With r2SCAN meta-GGA, we obtain for VCoB (Pnma, no. 62) (remark: the magnetic order is undecided) a largest atomic moment of 0.30 μB, a magnetisation of 0.19 T, a size of the spin polarisation at Fermi level of 1 % and a lead of parallel spins over the best other order of 2 meV per magnetic atom.
In the lab, NaSbS2 (β, NaCl type, high-temperature modification, Fm-3m) shows a density of 3.54 g/cm³ (directly measured, not X-ray density). With r²SCAN+rVV10, we obtain for monoclinic sodium metathioantimonite (C2/c, no. 15) a density of 3.67 g/cm³, an energy above competing phases of -59 meV/atom and a cohesive energy of 3.33 eV/atom.
Calculations on VB3 (P6/mmm, no. 191) with r2SCAN meta-GGA yield a formation energy of -0.41 eV/atom.
With r2SCAN meta-GGA, we obtain for Na3Al3(BO3)4 (I-43d, no. 220) a density of 2.36 g/cm³, an energy above competing phases of 63 meV/atom and a cohesive energy of 6.03 eV/atom.
With r²SCAN+rVV10, we obtain for Cs2AgCl4 (I4/mmm, no. 139) a width of the clear window above the lowest plasmon of 0.19 eV, a width of the hyperbolic range of photon energy of 0.91 eV, a chroma C* of 22, a lightness L* of 29, a redness a* of 11 and a yellowness b* of -19.
With r2SCAN meta-GGA, we obtain for filled skutterudite CeOs4P12 a volume of 15.6 Å³/atom.
Calculations on MgAgAl (Amm2, no. 38) with r2SCAN meta-GGA yield a volume of 18.2 Å³/atom.
With HSE06 hybrid DFT, we obtain for KSb(BO3)2 (R-3, no. 148) a calculated least direct gap of 6.05 eV and a calculated band gap with spin-orbit coupling of 5.49 eV.
With r²SCAN+rVV10, we obtain for K2NiTe2 (Immm, no. 71) a density of 4.27 g/cm³, an energy above competing phases of 36 meV/atom and a cohesive energy of 3.14 eV/atom.
Calculations on TlAlS2 (I-4m2, no. 119) with HSE06 with spin-orbit coupling yield a calculated band gap of 1.89 eV.
With r2SCAN meta-GGA, we obtain for Cs2Li3MgAs2 (P3m1, no. 156) a density of 3.03 g/cm³, an energy above competing phases of 47 meV/atom and a states at Fermi level of 0.23 per eV per atom.
With phonons alone in PBEsol, at 300 K, we obtain for MgNbNi2Sb2 (P-4m2) a mean free path of electrons at 300 K of 4.3 nm.
With r2SCAN meta-GGA, we obtain for LiZnGa (Cmcm) a formation energy of -0.21 eV/atom.
Calculations on SrCaSe2S2 (C2, no. 5) with HSE06+D3 yield a calculated least direct gap of 2.88 eV and a density of 4.20 g/cm³.
With r²SCAN with spin-orbit coupling, we obtain for PdPbSb (F-43m, no. 216) a mean spin splitting at the Fermi level in r2SCAN of 41 meV.
With Boltzmann transport at a constant relaxation time (r²SCAN's bands fitted to HSE06's, with spin-orbit coupling), we obtain for PbTe (P63/mmc) (temperature: 600, bands: hse06, doping: 20) a Seebeck coefficient with 10²⁰ electrons per cm³ at 600 K from the bands alone of -124 μV/K, a conductivity mass with 10²⁰ electrons per cm³ at 600 K of 0.20 mₑ, a complexity factor with 10²⁰ electrons per cm³ at 600 K of 4.0, a peak power factor with electrons at 600 K for 10 fs of 22.2 μW/(cm K²), a peak power factor with electrons at 600 K for 10 fs along the best axis of 25.3 μW/(cm K²) and a ratio of the best axis's peak power factor with electrons at 600 K to the worst axis's at that doping of 1.3.
With r2SCAN meta-GGA, we obtain for Sr2CaCd3Sb4 (I-42d) a volume of 29.4 Å³/atom.
Calculations on Cs2AgYCl6 (Fm-3m) with vdW-DF-cx yield a formation energy of -2.03 eV/atom.
Calculations on CsScTe3 (P2_1/c, no. 14) with r2SCAN meta-GGA yield a volume of 39.8 Å³/atom.
Calculations on Hg2Nb2O6Se (C2) with r2SCAN meta-GGA yield a volume of 14.8 Å³/atom.
Calculations on Ag2InS2I (Cmc2_1, no. 36) with r²SCAN+rVV10, at 0 K, by one route yield a spontaneous polarisation of 42.1 μC/cm².
With r²SCAN+rVV10, we obtain for Cs2PbHgI6 (I4/m, no. 87) a lowest optical vibration of -25 cm⁻¹ and a highest vibration at Γ, with the longitudinal shift of 129 cm⁻¹.
Experiment gives HfS2 (P-3m1) a refractive index of 2.49. Calculations on HfS2 (hafnium(IV) sulfide) (Fd-3m, no. 227) with r²SCAN, of the electrons alone, at long wavelengths yield a birefringence of 0.000 and a refractive index of 2.766.
With r²SCAN+rVV10, we obtain for Cs2BeGeSe4 (Fddd) a net magnetic moment of 0.00 μB/atom.
With a learned potential, on a structure that the potential relaxed and DFT didn't, we obtain for Li2CdSnAs (P4/nmm) a volume by a learned potential, on a structure that it relaxed and DFT didn't of 20.63 Å³ per atom, a formation energy by a learned potential, on a structure that it relaxed and DFT didn't of -0.397 eV per atom and an energy above rivals by a learned potential, on a structure that it relaxed and DFT didn't of 102 meV per atom.
With HSE06 hybrid DFT, we obtain for Na3AgBr4 (Pm-3m) a calculated least direct gap of 4.03 eV.
Calculations on Zr5Sn2C3 (R-3m, no. 166) with r²SCAN+rVV10 yield a density of 7.15 g/cm³, an energy above competing phases of -2 meV/atom, a cohesive energy of 6.96 eV/atom and a states at Fermi level of 0.27 per eV per atom.
With r²SCAN+rVV10, we obtain for MnAsO4 (manganese(III) arsenate) (I4_1md, no. 109) a largest atomic moment of 3.32 μB, a magnetisation of 0.79 T and a lead of parallel spins over the best other order of 23 meV per magnetic atom.
With r²SCAN+D4, we obtain for GaPBr4Cl4 (I-4, no. 82) a field gradient Vzz at Cl of 32.36 10²¹ V/m², an asymmetry η of the gradient at Cl of 0.02, a quadrupole resonance frequency of ³⁵Cl of 31.96 MHz and a quadrupole coupling of ³⁵Cl of 63.92 MHz.
With r2SCAN meta-GGA, we obtain for MnH3AsO6 (P6_3, no. 173) a calculated band gap of 2.27 eV.
Calculations on Nd2Ti2O5Se2 (C2/m, no. 12) with r2SCAN meta-GGA yield a density of 4.81 g/cm³ and an energy above competing phases of 78 meV/atom.
With an independent-particle absorption spectrum (r²SCAN, shifted to HSE06's gap), we obtain for KNbO2 (P63/mmc) (remark: by direct transitions alone, 0.44 eV above the indirect gap) a photon energy at which absorption reaches 1 per μm of 2.26 eV.